Computed values

1. chalcopyrite ZnGeAs2 (space group I-42d): r2SCAN meta-GGA dE_g/dT due to thermal expansion at 300 K -0.15 meV/K, ΔE_g from zero-point lattice expansion -29 meV, implicit (lattice dilation) shift of E_g at 300 K from its static-lattice value -56 meV
2. ilmenite cadmium titanate, at 300 K: r2SCAN meta-GGA percentage ratio of third-order to harmonic forces under classical thermal sampling 15, percent of heat-carrying phonon scattering due to four-phonon processes 8, tunnelling contribution as a percentage of thermal conductivity 7
3. Sr5Bi3F (space group I4/mcm), holes: HSE06 with spin–orbit coupling S at carrier concentration 1e+18 cm⁻³ and T = 300 K 125 μV K⁻¹, S at carrier concentration 1e+19 cm⁻³ and T = 300 K 114 μV K⁻¹, S at carrier concentration 1e+20 cm⁻³ and T = 300 K 45 μV K⁻¹
4. Bi2Si3O9 (space group P63/m), mobile holes (h⁺): HSE06 with spin–orbit coupling S at carrier concentration 1e+18 cm⁻³ and T = 300 K 577 μV K⁻¹, S at carrier concentration 1e+19 cm⁻³ and T = 300 K 380 μV K⁻¹, S at carrier concentration 1e+20 cm⁻³ and T = 300 K 192 μV K⁻¹, S at carrier concentration 1e+21 cm⁻³ and T = 300 K 65 μV K⁻¹
5. Ag2HgSiTeS3 (space group Cm), n-type carriers: r2SCAN with spin–orbit coupling (remark: The undoped crystal's own electrons and holes change the coefficient by 10 μV/K or more up to 10¹⁸ per cm³ at 600 K and up to 10¹⁹ at 900 K, and the second set's often at heavier doping and lower temperature too. Those values hang on the gap, and on giving electrons and holes the same relaxation time. r2SCAN usually makes a gap too narrow. HSE06 gives these bands a gap of 1.09 eV) S at carrier concentration 1e+18 cm⁻³ and T = 600 K -379 μV K⁻¹, S at carrier concentration 1e+19 cm⁻³ and T = 600 K -203 μV K⁻¹, S at carrier concentration 1e+20 cm⁻³ and T = 600 K -94 μV K⁻¹
6. zirconium nickel tin half-Heusler: r2SCAN meta-GGA powder d_eff 157 pm/V, maximum second-order NLO coefficient d for co-polarized fundamental and SH waves 215 pm/V, real part of the refractive index 4.397, Miller's ratio 0.026 pm/V
7. barium magnesium fluoride (space group Cmc21): r2SCAN meta-GGA maximum longitudinal piezoelectric stress coefficient 0.66 C/m², longitudinal d_max 9.0 pC/N, maximum shear piezoelectric charge constant 21.9 pC/N, magnitude of the piezoelectric charge constant under hydrostatic pressure 6.5 pC/N, maximum longitudinal piezoelectric voltage coefficient 113 mV m/N, largest squared electromechanical coupling coefficient for thickness vibration 5.5 %
8. SrMnO2I (space group Cmcm), at 600 K: r2SCAN+U 50% quantile of the κ_L-weighted phonon frequency distribution for a 100 nm grain size 158 1/cm, 90% quantile of the κ_L-weighted phonon frequency distribution for a 100 nm grain size 529 1/cm
9. Ca2In2O5 (space group Pnma): r2SCAN meta-GGA static ε_r 13
10. LiMnO(AsO4) (space group P-1): r2SCAN+U vibrational free energy F_vib at T = 50 K 78 meV atom⁻¹, vibrational free energy F_vib at T = 100 K 78 meV atom⁻¹, vibrational free energy F_vib at T = 200 K 71 meV atom⁻¹, vibrational free energy F_vib at T = 298 K 58 meV atom⁻¹, vibrational free energy F_vib at T = 600 K -15 meV atom⁻¹, vibrational free energy F_vib at T = 1000 K -165 meV atom⁻¹
11. AuBS2 (space group C2/c): r2SCAN with spin–orbit coupling Seebeck coefficient along the maximum-conductivity direction at zero doping and T = 900 K 246 μV K⁻¹, Seebeck coefficient S of the undoped material at 900 K along the axis of second-highest conductivity 453 μV K⁻¹, intrinsic thermopower along the third most conductive direction at 900 K 13 μV K⁻¹
12. Ga2AlN3 (space group Imm2): r2SCAN meta-GGA dominant Raman mode frequency 673 1/cm, integrated intensity of the strongest Raman line as a percentage of the total 26, Raman scattering efficiency S of the strongest mode 30 ×10⁻⁹ per cm per sr, sum of the scattering efficiencies of all Raman lines 120 ×10⁻⁹ per cm per sr, directionally averaged high-frequency permittivity 5.00